DFT results

## beta-trisilicon tetranitride (space group No. 176), Bi-on-Si substitution, in its lowest form at each charge
hybrid DFT (HSE06) results
remark: not checked against measurements
ΔE_form at ε_vol = -1.5% (hydrostatic), q = -1, EF at VBM: 252 meV
ΔE_form at ε_vol = +1.5% (hydrostatic), q = -1, EF at VBM: -262 meV
strain-induced shift in formation energy under -2% in-plane biaxial strain on (001), q = -1, EF = E_VBM: 723 meV
strain-induced shift in formation energy under +2% in-plane biaxial strain on (001), q = -1, EF = E_VBM: -814 meV
formation enthalpy change of the defect in charge state -1 with uniaxial loading along [100] to -1% strain, preferred orientation, Fermi energy at the valence-band edge: -41 meV
formation enthalpy change of the defect in charge state -1 with uniaxial loading along [100] to +1% strain, preferred orientation, Fermi energy at the valence-band edge: -274 meV

## NH₂ adsorbed on Ge(100)-(2×1) with one OH and one H per dimer, all OH on the same side of the row, coverage 0.78 per nm², intact
HSE06-D3//r2SCAN+rVV10 results
remark: not checked against measurements; at best metastable, as a reacted form is lower in r2SCAN+rVV10; a bond of the surface opens
adsorption energy, defined as E(adsorbate/surface) − E(surface) − E(free adsorbate): -1.62 eV

## CoSi(100) slab with Co/Si termination and a NH₂ adsorbate layer, 1.17 nm² cell
optB88-vdW//rev-vdW-DF2 results
remark: not checked against measurements; the surface itself rearranges
E_f per adsorbate at 8.5 nm⁻² (average, referenced to NH₃(g) and H₂(g)): -0.47 eV
E_f per adsorbate at 10.2 nm⁻² (average, referenced to NH₃(g) and H₂(g)): -0.40 eV
E_f per adsorbate at 11.1 nm⁻² (average, referenced to NH₃(g) and H₂(g)): -0.32 eV
E_f per adsorbate at 11.9 nm⁻² (average, referenced to NH₃(g) and H₂(g)): -0.22 eV
E_f per adsorbate at 15.4 nm⁻² (average, referenced to NH₃(g) and H₂(g)): 0.21 eV

## one Mo atom on free-standing monolayer 1H-MoSe2 with a vacancy of one Mo and three of its Se neighbours (cut from the upper face)
HSE06+rVV10 on r2SCAN+rVV10 geometries results
remark: the same calculation in r2SCAN+rVV10 missed its lab check; a lower path may be missing
transition-state energy for penetration relative to the free atom: -5.25 eV
transition-state energy for passing through the sheet, relative to an adatom on the pristine sheet: -4.24 eV

## the gas-phase reaction Cu(acac)(NCMe) → Cu(acac) + MeCN, NCMe: acetonitrile, acac: acetylacetonato
a collision-limit estimate on ωB97M-V//PBE0-D3(BJ) results
remark: not checked against measurements
log10 of the upper-bound first-order rate constant (s⁻¹) in the high-pressure limit at 200 °C: 4.9
log10 of the upper-bound first-order rate constant (s⁻¹) in the high-pressure limit at 300 °C: 6.9
log10 of the upper-bound first-order rate constant (s⁻¹) in the high-pressure limit at 400 °C: 8.3

## SiMe2(NMe2)2 adsorbed on hydroxylated monoclinic HfO2(-111), with 2.3 terminal OH, 2.3 bridging OH and 2.3 H2O per nm², coverage 0.76 per nm², intact
RPBE-D3//r2SCAN+rVV10 results
remark: not checked against measurements
adsorption energy, defined as E(adsorbate/surface) − E(surface) − E(free adsorbate): -0.81 eV

## [In(C₆H₅O₇)(OH)(H₂O)₂]- in aqueous media, distorted octahedral, singlet, ligand bound by 1 alcohol OH and 2 carboxyl O, protonated at coordinated alcohol O; ligand, in any protonation state: citrate
B3LYP-D4/C-PCM with no outer waters results
O–H bond length of the H with the most positive partial charge: 0.973 Å
zero-point energy: 468.8 kJ mol⁻¹
CN of In: 6

## 4H-carborundum (space group No. 186), La-on-Si substitution, on the 2a site with 4 C neighbours at a mean 1.88 Å
DFT (r2SCAN) results
remark: the spin is unsure
unpaired electron count at charge +2: 3
unpaired electron count at charge 0: 1
unpaired electron count at charge -1: 0.0
m_loc(La), q = +2, PAW-sphere projection: 0.37 Bohr magnetons
m_loc(La), q = 0, PAW-sphere projection: 0.13 Bohr magnetons

## a-InGaZnO₄ with OH coverage of 6.9 nm⁻², surface In atom (bonded to 4 O, and to C of the adsorbate; 1.3 Å below the adsorbate-free surface's top heavy atom) beside intact adsorbed MgCp2, coverage 0.86 per nm²
r2SCAN ΔSCF on r2SCAN+rVV10 geometries results
remark: its lab check passed, but had no case like this; one small patch, and a learned potential made the glass; the surface is metastable, as it has a lower form; partly dissociated, with a bond stretched by over 18%; its calibration, in a metal, may not carry over; a bond of the surface opens
indium 3d5/2 ionisation energy referred to the adsorbate-free surface's vacuum level after calibration against a single measured line: 449.35 eV

## electron-induced loss of a singly charged fluorine cation from gas-phase FeF₃ leaving neutral FeF₂ and 2 free electrons
ωB97M-V//ωB97X-D3(BJ) results
remark: not checked against measurements
thermochemical threshold Eth(0 K): 20.80 eV

## BHF(a) → BF(a) + H(a) on the W(110) facet
r2SCAN+rVV10//rev-vdW-DF2 results
remark: the same calculation in rev-vdW-DF2 missed its lab check
ETS − EIS, with the adsorbed reactant as initial state: 0.09 eV

## methylated a-SiO₂ slab modeling SiOCH, bearing 2.8 Si-CH₃ groups and 1.4 OH groups per nm², reaction O-H* + IiPr → O* and (IiPr·H)* (IiPr = 1,3-diisopropylimidazol-2-ylidene), 1.45 nm² cell, gas at 10 Pa
transition-state theory on optB88-vdW//r2SCAN+rVV10 results
remark: r2SCAN+rVV10 missed its lab check on sticking probabilities; no saddle was found; one patch of a glass that a learned potential made; the product can fall back, so it assumes a further step that takes 1 s; the slab may have a lower form
log10 of the net rate per site in s⁻¹ at 150 °C, ignoring competing reactions: 4.3
log10 of the net rate per site in s⁻¹ at 250 °C, ignoring competing reactions: 2.3
log10 of the net rate per site in s⁻¹ at 350 °C, ignoring competing reactions: -0.5
log10 of the net rate per site in s⁻¹ at 450 °C, ignoring competing reactions: -2.5